Simulation summary

At the LDA level, polar orthorhombic (Pca21) Hf$_{0.5}$Zr$_{0.5}$O$_{2}$ with S on 1.56% of the anion sites (zero stress, single Hf$_{16}$Zr$_{16}$O$_{63}$S SQS, single domain, axis 1 ∥ long axis, axis 3 ∥ P (fluorite reference)) (remark: not checked against measurements) shows an elastic modulus C44 of 88 GPa, an elastic modulus C55 of 97 GPa and an elastic modulus C66 of 133 GPa.
According to RPBE on rescaled r2SCAN geometries, a freestanding [10$\bar{1}$0]-oriented nanowire, 1.02 nm in diameter, of hexagonal titanium (P6$_{3}$/mmc) (periodic cell of 24 atoms, current parallel to the wire, at 300 K) (remark: not checked against measurements) has a ballistic conductance at E − E$_{F}$ = -0.2 eV of 4.84 G₀, a ballistic conductance at E − E$_{F}$ = -0.1 eV of 4.59 G₀, a ballistic conductance at E − E$_{F}$ = +0.1 eV of 3.72 G₀ and a ballistic conductance at E − E$_{F}$ = +0.2 eV of 3.54 G₀.
At the HISS + transition-state theory with a kT/h prefactor level, a regular Si-O bond near the interface of amorphous La2O3 on amorphous SiO2 (2.7 Å into the amorphous SiO2 from interface 1, total charge 0, reaction: Si-O + NH3 → Si-NH2 + H-O) (remark: one path at one site in one model; not checked against measurements) shows a common logarithm of the forward rate coefficient in s⁻¹, with zero-point correction, at 125 °C of -20.6, a common logarithm of the forward rate coefficient in s⁻¹, with zero-point correction, at 400 °C of -6.7, a log10(k$_{reverse}$ [s⁻¹]) at 125 °C, incl. ZPE of -22.2 and a log10(k$_{reverse}$ [s⁻¹]) at 400 °C, incl. ZPE of -7.6.
At the r2SCAN level, an O atom (bonded to 3 Ga; 2.73 Å from the defect) at an O vacancy with one H 2.1 Å away (charge -1; as H on metal; the missing O was bonded to 3 Ga; the metals nearest to the vacant site are Ga at 1.5 Å, Ga at 1.6 Å, Ga at 2.1 Å, Ga at 3.2 Å and Zn at 3.3 Å) in non-crystalline Ga-Zn oxide of metal composition Ga:Zn = 5:1 (remark: such values missed their lab check; a learned potential made the glass; metals trap two of the electrons; the sign means little, as η is near 1) shows a ¹⁷O quadrupolar coupling constant C_Q of 5.47 MHz and an EFG asymmetry parameter η of 0.96.
At the r2SCAN+rVV10 level, the etch step ClF(g) → Cl (on the site's neighbour Si and a further Si) + F (on the site's own Si), with the surface's Si-Si parted, and Si-Cl formed (the first reaction of ClF near the Si-Si dimer bond of (*Si)2(*SiCl)SiCl) on Cl/Si(100)-(2×1) with Cl-Si-Si-Cl dimers (lateral cell size: 1.18 nm²) (remark: its k-points omit Γ, so the gap may be too wide) shows a calculated energy gap E$_{g}$ of the thin slab with its surface states prior to the reaction of 1.51 eV.
At the LAK on r2SCAN geometries level, an H atom (neighbours In at 1.85 Å (which has 4 O), In at 2.27 Å (5 O), In at 2.28 Å (5 O); nearest O at 2.65 and 2.78 Å) at an O vacancy holding one H (charge +1; as H on metal; the missing O was bonded to 4 In; nearest metals In at 1.9 Å, In at 2.3 Å, In at 2.6 Å, In at 2.8 Å and In at 3.3 Å) in amorphous In-Ga oxide (In:Ga = 3:1) (remark: such values missed their lab check, which had only other elements; a learned potential made the glass) shows a ²H QCC (C_Q) of 0.036 MHz and an EFG asymmetry parameter η of 0.32.
At the r2SCAN+rVV10//rev-vdW-DF2 level, Cl adatom on Si-terminated NiSi$_{2}$(111) at an Si precoverage of 15.6 nm⁻² (periodic surface cell of 1.15 square nanometres) (remark: the same calculation in rev-vdW-DF2 missed its lab check on clean surfaces) shows an adsorption energy E$_{ads}$ (negative = bound) of -3.50 eV and a change in adsorbate binding energy from the clean surface (positive = weakened, negative = strengthened) of 0.17 eV.
At the RPBE//rev-vdW-DF2 level, the reaction Cu(dmap)2* → Cu(CH3N(CH3)CH2C(CH3)O)(dmap)* + H* on Al-terminated θ-CuAl2(001) precovered with 16.4 H per nm² (1.83 nm² cell, dmap: 1-dimethylamino-2-propoxide) (remark: the saddle has no imaginary mode on a rigid slab; the surface itself rearranges; the layer rearranges into a higher form than its reference, and a lower one may exist; may include a further rebuilding of the surface; the clean surface was searched harder than the layer) shows a ΔE$_{TS}$ relative to the clean surface (gas-phase reference for both) of 2.73 eV.
According to r2SCAN+rVV10, the etch step F2(g) → 2 F (each on 1 Si), with the surface's N-Si and N-Si and N-Si parted (F2 breaking its F-F bond) on β-Si$_{3}$N$_{4}$(10$\bar{1}$0) (clean surface) (lateral cell size: 1.32 nm²) (remark: charges from the smooth valence density) has a Σq_Bader (gas-derived atoms, products adsorbed) of -1.69 e.
According to r2SCAN, an interstitial hydrogen atom neighboring tin replacing gallium in wurtzite gallium nitride (ground-state configuration in each charge state) (remark: the pair may not be bound; not checked against measurements) has a lowest eigenvalue of the elastic dipole tensor in charge state +2, with the Fermi level at the VBM (positive for lattice expansion) of 10.8 eV, an elastic dipole tensor, middle principal component, q = +2, E$_{F}$ at VBM, positive if the defect expands the lattice of 14.5 eV and a highest principal component of the elastic dipole tensor, P$_{max}$ (charge state +2, Fermi level at the valence band maximum, positive for expansion of the host) of 18.6 eV.
According to HSE06, interstitial O near the a-HfO$_{2}$/a-Al$_{2}$O$_{3}$ interface (a-HfO$_{2}$ side, 5.8 Å from interface 1, nearest neighbors 3 Hf and 1 O (q = +2), 4 Hf (q = -2)) (remark: one site in one model; a metastable level; the glass itself may hold the carrier; this method missed its lab check) has a (+1/0) charge transition level above the VBM of amorphous HfO$_{2}$ of 0.89 eV, an E$_{c}$ − E(+1/0), amorphous HfO$_{2}$ of 4.66 eV, a (+1/0) charge transition level above the VBM of amorphous Al$_{2}$O$_{3}$ of 1.07 eV and an E$_{c}$ − E(+1/0), amorphous Al$_{2}$O$_{3}$ of 4.37 eV.
At the TASK level, H interstitial close to the Si(111)/Si$_{3}$N$_{4}$ interface (depth of 1.3 Å in amorphous Si$_{3}$N$_{4}$ from interface 2, 1 N neighbor(s) in charge state +1, 1 N neighbor(s) in charge state -1) (remark: one site in one model; its rebonding leaves an atom further out short of a bond; the H stays a proton, with its electrons on the stack's own atoms; the same calculation in HSE06 missed its lab check) shows a +1/0 CTL with respect to the VBM of Si of 0.75 eV.
At the r2SCAN+rVV10 level, the etch step (*N)(*O)2Si(NH2) + HF(g) + NH3(g) → (*N)(*O)2SiF + NH3(g) + NH3(g) (HF replacing NH2, with NH3 as the proton's relay) on amorphous Si2N2O with 1.7 NH2, 3.4 OH and 3.4 NH per nm² (at the Si that starts bonded to O at 1.63, O at 1.64, N at 1.71 and N at 1.72 Å, whose 1.71 Å bond breaks, 1.18 nm² cell) (remark: not checked against measurements; a proton is already shared or passed in the adsorbed state; one patch of a glass that a learned potential made; one site of one small amorphous model; other bonds change too; the surface is metastable, as it has a lower form) shows an energy of co-adsorption of both molecules prior to reaction (exothermic negative) of -1.73 eV.
At the DLPNO-CCSD(T)/CBS//B3LYP-D4 plus ωB97M-V/SMD solvation level, the aqueous oxidation of the Si-Ge bond of SiH2(GeH3)-GeH3 (a cluster model of SiGe) by H2O2 (1 further explicit water, etchant at 1 mol/L, one-step oxidation) (remark: this method missed its lab check; the change with temperature is unreliable; ωB97M-V's barriers for Ge and SiGe are far above those from measured etch rates) shows a log₁₀(k$_{TST}$/s⁻¹) per bond (80 °C, [etchant] = 1 M) of -10.8.
At the r2SCAN with half a core hole level, an O atom (of a hydroxyl; neighbours Ga at 1.89 Å (which has 4 O), Zn at 2.01 Å (4 O), Zn at 2.25 Å (4 O); H at 1.011 Å; 1.01 Å from the defect) at interstitial H (charge +1; as a hydroxyl; nearest metals Ga at 2.3 Å, Zn at 2.4 Å, Zn at 2.5 Å, Ga at 2.7 Å and Ga at 2.8 Å) in non-crystalline Ga-Zn oxide of metal composition Ga:Zn = 1:1 (remark: such values missed their lab check; a learned potential made the glass) shows an O K-edge absorption onset shift relative to the same atom without the defect of 1.75 eV and an O K-edge XAS centroid shift vs. the same atom in the defect-free structure of 1.44 eV.
According to RPBE//rev-vdW-DF2, the reaction SiN(CH3)2* → N(CH3)2* + Si* on Co/Si-terminated CoSi2(110) has an activation energy from the adsorbed reactant of 1.40 eV.
According to ωB97X-D3(BJ), the gas-phase protolysis Ti(N(CH3)2)2Cl2 + HI → Ti(N(CH3)2)2ClI + HCl has a ΔS$_{r}$(T = 298 K, P = 1 bar) of -6.3 J/(mol K) and a zero-point energy correction to the reaction enthalpy of 2.7 kJ/mol.
According to ωB97M-V/C-PCM//B3LYP-D4, Si–Si bond scission by OH⁻ in water for the silicon model cluster SiF$_{3}$–Si(OH)$_{3}$ (3 extra explicit H2O, [etchant] = 1 M, associative alternative to the lowest pathway found) (remark: this method missed its lab check; the vibrations don't confirm a saddle) has an overall free-energy barrier ΔG‡ (25 °C, largest climb from the reactants or any earlier minimum) of 88.8 kJ/mol.
According to LDA, N,F-codoped polar orthorhombic ZrO$_{2}$ (Pca2_1) with N on 3.12% and F on 3.12% of the anion sites (stress-free conditions, Zr$_{32}$O$_{60}$N$_{2}$F$_{2}$ computational cell, 32 formula units reversing polarization by the lowest-barrier unconstrained path located) (remark: not checked against measurements; its saddle is one of uniform reversal) has a polarisation switching barrier of 36.6 meV per formula unit.
According to PBEsol, an interstitial nitrogen atom in zinc blende boron arsenide (at the energy minimum of the migration path) (remark: not checked against measurements) has a relaxation volume at charge +1, Fermi level at the top of the valence band of 12.8 Å3 and a ΔV$_{rel}$ (q = +1, E$_{F}$ = E$_{C}$) of 11.6 Å3.
According to LAK on r2SCAN geometries, an O atom (bonded to 2 In and 1 Ga; 2.75 Å from the defect) at an O vacancy with one H 2.0 Å away (charge -1; as H on metal; the missing O was bonded to 3 In and 1 Ga; the metals nearest to the vacant site are Ga at 1.8 Å, In at 1.8 Å, In at 2.2 Å, In at 2.4 Å and Ga at 3.8 Å) in amorphous In-Ga-Zn oxide (In:Ga:Zn = 3:2:1) (remark: such values missed their lab check; a learned potential made the glass; it may ionize in a larger cell; metals trap two of the electrons, and in HSE06 such forms are almost never as stable as charge +1) has a ¹⁷O quadrupolar coupling constant C_Q of 4.56 MHz.
According to PBEsol with a finer k-mesh on r2SCAN+rVV10 geometries, a shorted capacitor of polar (Pca21) Hf0.5Zr0.5O2 (001) between W(110) electrodes (8 cation planes thick, ordered alloy, bcc W strained to fit the film, single domain, polarization counted from cubic fluorite, with Sn in place of all the outermost cations at its top interface, polarized away from the top interface) (remark: the same calculation in HSE06 missed its lab check; an interface reacted) has an electron barrier Φ$_{e}$ at the interface with negative bound polarization charge of 2.07 eV, a conduction-band offset from the electrode Fermi level (P toward the interface) of 1.83 eV, a hole barrier height for polarization directed away from the interface of 1.98 eV and a hole barrier height for polarization directed toward the interface of 2.22 eV.
At the r2SCAN with semicore states level, a Ga atom (bonded to 5 O at 1.88 to 2.00 Å) in amorphous In-Ga oxide (In:Ga = 1:5) (defect-free, quenched sample 7) (remark: such values missed their lab check; a learned potential made the glass) shows a ⁷¹Ga quadrupolar coupling constant C_Q of 4.1 MHz.
According to r2SCAN + Boltzmann transport with a constant relaxation time, monoclinic Cd$_{2}$La$_{3}$As$_{6}$ (C2/m) (r2SCAN-relaxed structure, b < c < a) (remark: this method missed its lab check on Hall coefficients for a constant mean free path; the mean Hall coefficient's sign depends on the scattering that is assumed; so anisotropic that a polycrystal's value can lie far from the mean; numerically unsure, as it hardly conducts in one direction) has a direction-averaged ordinary low-field Hall coefficient R$_{H}$ at 295 K (negative for electrons) of 1.57 ×10⁻¹⁰ m³/C.
At the r2SCAN+rVV10 with HSE06 band edges + a hydrogenic model with r2SCAN's band mass level, beryllium replacing aluminum in tetragonal ordered Ga$_{0.5}$Al$_{0.5}$Sb (P$\bar{4}$m2) (alloy with ordered site occupancies, growth conditions best suited to forming the defect, μ_Be − μ_Be(elemental) = 0 eV, μ_Al − μ_Al(elemental) = -0.48 eV) (remark: not checked against measurements) shows a formation energy at the VBM for charge state 0 of 0.64 eV.
At the r2SCAN+rVV10 on rev-vdW-DF2 geometries level, an ordered monolayer of the aminosilane C10H16F9NSi (O-H* + R-SiMe2(NMe2) → O-SiMe2R* + HNMe2, R = 1H,1H,2H,2H-perfluorohexyl) on 4H-SiC(0001) slab whose top Si atoms each carry one OH (remark: this kind of calculation missed its lab check; on the hexagonally stacked one of this polytype's two terraces) shows an energetically most favorable coverage on a per-molecule basis (out of 2.04, 2.44 and 3.05) of 2.04 molecules/nm².
According to PBE0-D3(BJ)/SMD//B3LYP-D4, aqueous-phase Si–N bond scission by HF + H$_{3}$O⁺ in the SiCN model cluster Si(OH)$_{3}$-N(CH$_{3}$)SiH$_{3}$ (1 M pre-complexed etchant, +3 explicit H2O, associative route) (remark: this method missed its lab check) has a Gibbs free energy of the reactant complex relative to the separated reactants at 25 °C of 0.1 kJ/mol, a first transition-state free energy with respect to infinitely separated reactants (silicon–fluorine bond formation and hydrogen transfer, 25 °C) of 20.0 kJ/mol, a G(adduct intermediate) − G(separated reactants) at 25 °C of -25.8 kJ/mol, a ΔG of TS2 vs. separated reactants (Si–N cleavage, 25 °C) of -0.4 kJ/mol and a relative Gibbs energy of the post-reaction complex (25 °C, separated reactants as zero) of -79.8 kJ/mol.
At the PBEsol level, vacancy-compensated Sc-doped Pca2₁ Hf$_{0.5}$Zr$_{0.5}$O$_{2}$, Sc on 12.5% of cation sites and vacancies on 3.12% of O sites (uniform switching with polar-spacer interchange, (001) film, ε$_{biax}$ = +2%, one quasirandom Hf$_{14}$Zr$_{14}$Sc$_{4}$O$_{62}$ cell) (remark: not checked against measurements) shows a polarisation switching barrier of 27.6 meV per formula unit, an energy of the switched state relative to the initial state, with the dopant sites unchanged of 19.0 meV per formula unit and a half the switched polarization along c of 37.8 μC/cm2.
At the rev-vdW-DF2//r2SCAN+rVV10 level, the removal of one surface atom as SiCl4(g) on (0001)-oriented α-quartz SiO$_{2}$ with 2 Cl in place of each of 4.9 O atoms per nm² of its originally bare, siloxane-bridged surface (in-plane supercell area: 1.44 nm2) (remark: not checked against measurements; a rebuilt layer, which a real surface needn't reach; an upper bound) shows a ΔE$_{removal}$ at the most favorable site found, with any ligands drawn from the surface of 1.23 eV.
According to rev-vdW-DF2//r2SCAN+rVV10, the reaction SiH2Cl2(g) → SiH2Cl* + Cl* (dissociative adsorption; SiH2Cl goes to the Al rest atom and Cl to the Al adatom) at an adatom and the nearest rest atom (bare Al and bare Al) on clean AlN(0001)-2×2 with Al adatoms (1.00 nm² cell) (remark: not checked against measurements; other bonds change too; the product isn't quite the equation's) has a ΔE from reactants at infinite separation to product of -3.40 eV.
At the rev-vdW-DF2 with HSE06 band edges level, Ir on Al's site in YAG (Y3Al5O12) (Ia-3d) (on the 16a site with 6 O neighbours at a mean 1.92 Å, with the pure elements as reservoirs) (remark: not checked against measurements) shows an E$_{form}$ (E$_{F}$ at midgap) of 7.34 eV and a defect charge state q (E$_{F}$ at midgap) of 0.00 e.
According to collision-limit rate theory on r2SCAN-D4//ωB97X-D3(BJ), the protonolysis reaction InCl₃ + (CH₃)₂NNH₂ → In(CH₃N(CH₃)NH)Cl₂ + HCl in the gas phase (remark: the same calculation in ωB97M-V missed its lab check on rates; no saddle was found, and the real rate may be far lower; the pair may be trapped as a complex) has an upper bound on log10(k$_{∞}$/cm³ molecule⁻¹ s⁻¹) at 100 °C of -20.4, an upper bound on log10(k$_{∞}$/cm³ molecule⁻¹ s⁻¹) at 200 °C of -18.3, an upper bound on log10(k$_{∞}$/cm³ molecule⁻¹ s⁻¹) at 300 °C of -16.9 and an upper bound on log10(k$_{∞}$/cm³ molecule⁻¹ s⁻¹) at 400 °C of -15.9.